NiSi2 (Fm-3m), CaF2 prototype, tensile axis ∥ [110], all other σ_ij = 0 | r2SCAN | length of the most stretched Ni–Si bond at 0% tensile strain: 2.331 Å | length of the most stretched Ni–Si bond at 1% tensile strain: 2.338 Å | length of the most stretched Ni–Si bond at 2.5% tensile strain: 2.349 Å | length of the most stretched Ni–Si bond at 5% tensile strain: 2.370 Å | length of the most stretched Ni–Si bond at 7.5% tensile strain: 2.396 Å | length of the most stretched Ni–Si bond at 10% tensile strain: 2.427 Å